DFT (PBE) run on NaAgO [#129], 1/1 superlattice (remark: doubtful: it includes the strain energy of another functional's geometry) finished: enthalpy of formation = -0.51 eV atom⁻¹
r2SCAN meta-GGA run on IrPd [#123], 1/1 superlattice finished: enthalpy of formation = 0.19 eV atom⁻¹
PET-MAD-S 1.6 (machine-learned potential) run on Mg3SbAs [#13], 2/2 superlattice finished: enthalpy of formation = -0.62 eV atom⁻¹
r2SCAN meta-GGA run on WMoP2SbAs [#6], 2/2 superlattice finished: enthalpy of formation = -0.15 eV atom⁻¹
BLYP run on CrFeN2 [P3m1] (remark: doubtful: it includes the strain energy of another functional's geometry) finished: enthalpy of formation = -0.41 eV atom⁻¹
DFT-LDA run on HfTiCN [#187], 2/2 superlattice finished: enthalpy of formation = -1.40 eV atom⁻¹
DFT (PBEsol) run on NiPdSi2 [#11] (remark: doubtful: it includes the strain energy of another functional's geometry) finished: enthalpy of formation = -0.57 eV atom⁻¹
DFT (PBEsol) run on TaNbCN [P3m1], 1 + 1 superlattice finished: enthalpy of formation = -0.84 eV atom⁻¹
DFT (PBEsol) run on HfBiZn [Pmmn], 2 + 2 superlattice finished: enthalpy of formation = 0.00 eV atom⁻¹
DFT (PBEsol) run on KLaHfSnO6 [P4/mmm], 2 + 2 superlattice finished: enthalpy of formation = -2.82 eV atom⁻¹
DFT-LDA run on Fe2SbSe [#187] (remark: doubtful: it includes the strain energy of another functional's geometry) finished: enthalpy of formation = -0.05 eV atom⁻¹
PET-OMat-S (machine-learned potential) run on Al3Ga3As2Sb4 [Pc], 2 + 2 superlattice finished: enthalpy of formation = -0.20 eV atom⁻¹
DFT-LDA run on Zn4TeSSe2 [#156], 3/3 superlattice finished: enthalpy of formation = -0.62 eV atom⁻¹
r2SCAN meta-GGA run on Pb2CSi [R3m] (remark: doubtful: it includes the strain energy of another functional's geometry) finished: enthalpy of formation = 1.08 eV atom⁻¹
PBE+D3(BJ) run on CuI (copper monoiodide), 2D slab finished: enthalpy of formation = -0.23 eV atom⁻¹
DFT (PBEsol) run on PdPtSi2 [#11], 1/1 superlattice finished: enthalpy of formation = -0.70 eV atom⁻¹
SevenNet-0 (machine-learned potential) run on CoNiAsP [#164], 2/2 superlattice finished: enthalpy of formation = -0.42 eV atom⁻¹
PBEsol+D3(BJ) run on InGaSb2 [#156], 2/2 superlattice (remark: doubtful: it includes the strain energy of another functional's geometry) finished: enthalpy of formation = 0.00 eV atom⁻¹
PBE+D3(BJ) run on SbGaSe2S, 2D slab finished: enthalpy of formation = -0.33 eV atom⁻¹
MACE-MPA-0 (machine-learned potential) run on CoNi3Al8 [#12] finished: enthalpy of formation = -0.42 eV atom⁻¹
optB88-vdW run on Fe2MnNiB4 [#6], 1/1 superlattice (remark: doubtful: it includes the strain energy of another functional's geometry) finished: enthalpy of formation = -0.35 eV atom⁻¹
DFT (PBE) run on CoNiAs2 [#164] finished: enthalpy of formation = -0.26 eV atom⁻¹
DFT (PBE) run on KNaLi2Cl2I2 [#160], 1/1 superlattice finished: enthalpy of formation = -1.57 eV atom⁻¹
RPBE run on MnFeW2Si4 [Pmm2], 1 + 1 superlattice (remark: doubtful: it includes the strain energy of another functional's geometry) finished: enthalpy of formation = -0.03 eV atom⁻¹